First-principles data

ωB97M-V//ωB97X-D3(BJ) gives electron ionization of gaseous GeH2(OH) with neutral loss of GeH2 to leave OH⁺ and 2 free electrons (remark: not checked against measurements) a thermochemical threshold at 0 K of 16.05 eV.